Calculated properties

Within SCAN+rVV10, N substituting for O (site 15 of 15) in Al10Ge2O19 [Cmc21] (1 in 38) is found to have a net magnetic moment of the simulation cell (spin only) of 1 Bohr magnetons and a largest local spin magnetic moment μ_spin of 0.576 Bohr magnetons. A neutral vacancy on the In sublattice in ordered In₀.₂₅Ga₀.₂₅Al₀.₅N [I4̄2m] (40-atom cell) was studied in DFT-PBEsol, where its net magnetic moment of the simulation cell (spin only) equals 3 Bohr magnetons and its largest local spin magnetic moment μ_spin equals 0.481 Bohr magnetons. Within r2SCAN+D3(BJ), Ru at the Nb position (site 1 of 2) in triclinic bismuth orthoniobate (1 in 4) is found to have a net magnetic moment of the simulation cell (spin only) of 3 Bohr magnetons and a largest local spin magnetic moment μ_spin of 1.596 Bohr magnetons. Within DFT-PBEsol, a neutral Mo-on-Li antisite in MoLi₂OF₅ [Cm] (27-atom cell) is found to have a net magnetic moment of the simulation cell (spin only) of 6 Bohr magnetons. Ge at the O position (6-fold site) in hexagonal lanthanum sesquioxide [P3̄m1] (1 in 18) was studied in DFT-PBEsol, where its net magnetic moment of the simulation cell (spin only) equals 2.001 Bohr magnetons. N at the O position (site 2 of 4) in Na₂BSO₄F₃ [P1̄] (4.17% N) was studied in WC, where its net magnetic moment of the simulation cell (spin only) equals 1 Bohr magnetons and its largest local spin magnetic moment μ_spin equals 0.770 Bohr magnetons. Within DFT (LDA), Pb at the Ga position (site 2 of 2) in ordered Ga₀.₅Al₀.₅BN₂ [P3m1] (12.5% Pb) is found to have a net magnetic moment of the simulation cell (spin only) of 0.925 Bohr magnetons and a largest local spin magnetic moment μ_spin of 0.135 Bohr magnetons. A neutral vacancy on the Al sublattice in Al₂BAs₃ [I4̄m2] (30-atom cell) was studied in DFT (LDA) (remark: doubtful: the moment doesn't fit the electron count, so bands are partly filled on this k-mesh), where its net magnetic moment of the simulation cell (spin only) equals 0.554 Bohr magnetons and its largest local spin magnetic moment μ_spin equals 0.056 Bohr magnetons.